Simulation summary

In3SI7 [P3m1]
functional: r²SCAN+rVV10
ΔHf: -0.62 eV/atom

Sr2Pd3In5 [Cmc2_1]
functional: r2SCAN
atomic volume: 23.3 Å3/atom

Ba2IrPdN [P4/mmm]
functional: HSE06
theoretical energy band gap: 0.00 eV

SbOF3 [Immm]
functional: r²SCAN+rVV10
electron occupation of the 2p subshell per fluorine atom: 5.6
occupied F 2p band centre relative to the VBM: -3.17 eV

VW2Al [Ama2]
functional: r2SCAN
R at λ = 450 nm: 56 %
R at λ = 550 nm: 56 %
R at λ = 633 nm: 57 %
R at λ = 650 nm: 58 %

Ce3FeInS7 [P6_3]
functional: r2SCAN
magnetization: 0.084 T

Cs2LaNpSe4 [P-3m1]
functional: r²SCAN+rVV10
atomic volume: 34.8 Å3/atom

Ba3LaZnWReO12 [R3m]
functional: HSE06
theoretical energy band gap: 3.59 eV

PtO2 [R-3m]
functional: r²SCAN+rVV10 shifted to the HSE06 gap
direct absorption onset at α = 1 μm⁻¹: 3.63 eV
theoretical blueshift of the absorption onset from the bandgap: 0.65 eV
direct absorption onset at α = 10 μm⁻¹: 3.93 eV
589 nm absorption coefficient due to k-conserving transitions: 0.00 per μm
ideal solar cell efficiency η (thickness L = 0.5 μm, direct absorption): 0.6 %

Y4GaAsS2 [P2/m]
functional: r2SCAN
mean imaginary part of the interband dielectric function from 800 to 2500 nm: 20

Y2Zn2Ga [C2/m]
functional: r2SCAN
average Bader volume per Y atom: 17.7 Å³
average Bader volume per Zn atom: 23.8 Å³
average Bader volume per Ga atom: 23.7 Å³

KAuPTe3 [C2/m]
functional: r²SCAN+rVV10
nearest-neighbour spacing d(P–P): 2.22 Å
nearest-neighbour P–Te distance: 2.44 Å
nearest-neighbour Au–Te distance: 2.58 Å
nearest-neighbour K–Te distance: 3.61 Å